DFT results

crystal, symmetry, system, theory, remark, result
gallium arsenide (GaAs), -, "interstitial Ga, in the q = +1 charge state", DFT-r2SCAN, such values missed their lab check; one k-point can split like atoms by about 0.3 eV, initial-state As 3d binding-energy shift from the perfect crystal (mean over 6 atoms 2.9 Å from the defect's centre) 0.39 eV
CuAu-I ordered In0.5Ga0.5As, P-4m2, "vacancy–vacancy defect pair (v_Ga–v_As), net charge -2 e, In/Ga ordering on alternate (001) planes, unlike the near-random real alloy", DFT-r2SCAN, such values missed their lab check; one k-point can split like atoms by about 0.3 eV, initial-state As 3d binding-energy shift from the perfect crystal (mean over 2 atoms 2.8 Å from the defect's centre) -0.98 eV; initial-state As 3d binding-energy shift from the perfect crystal (one atom 3.0 Å from the defect's centre) -1.07 eV; initial-state As 3d binding-energy shift from the perfect crystal (mean over 2 atoms 4.1 Å from the defect's centre) -0.26 eV; initial-state As 3d binding-energy shift from the perfect crystal (mean over 2 atoms 4.3 Å from the defect's centre) -0.16 eV
cubic BAs, F-43m, "interstitial H, charge -1", DFT-r2SCAN, such values missed their lab check, initial-state As 3d binding-energy shift from the perfect crystal (mean over 3 atoms 2.3 Å from the defect's centre) -0.62 eV; initial-state As 3d binding-energy shift from the perfect crystal (mean over 3 atoms 2.5 Å from the defect's centre) -0.34 eV; initial-state As 3d binding-energy shift from the perfect crystal (one atom 4.0 Å from the defect's centre) -1.58 eV
zinc-blende AlAs, F-43m, "Ge on Al's site, charge +1", DFT-r2SCAN, such values missed their lab check, initial-state As 3d binding-energy shift from the perfect crystal (mean over 4 atoms 2.5 Å from the defect's centre) 0.85 eV